[r2SCAN meta-GGA] monoclinic HfO2, Cu_i–Ca_Hf pair, minimum-energy configuration at every charge state (remark: not checked against measurements): algebraically smallest eigenvalue of Pij, the elastic dipole tensor, in the -1 charge state with EF at the valence-band edge (positive if the crystal expands) = 13.0 eV, elastic dipole tensor, middle principal component, q = -1, EF at VBM, positive if the defect expands the lattice = 19.0 eV, elastic dipole tensor, max. principal value (q = -1, EF at VBM, > 0 for expansion) = 21.1 eV
[LAK on r2SCAN geometries] gallium zinc oxide (amorphous, 5 Ga per 1 Zn), Ga atom (bonded to 4 O at 1.82 to 1.85 Å), sample 4, generated by quenching, no defect introduced (remark: such values missed their lab check; a learned potential made the glass; the sign means little, as η is near 1): gallium-71 quadrupolar coupling C_Q = 7.2 MHz
[rev-vdW-DF2 on r2SCAN+rVV10 geometries] one hydrogen atom on free-standing monolayer hexagonal BN with a B monovacancy whose 3 surrounding atoms are replaced by O, at the point of landing: M_tot (spin) = 1 Bohr magnetons
[RPBE//rev-vdW-DF2] W(CH3)Cl5* dissociation into WCl5* and CH3* on W(110) (remark: this method puts whole depositions too far uphill): reaction energy relative to isolated adsorbed species, without coadsorbate interactions = -3.04 eV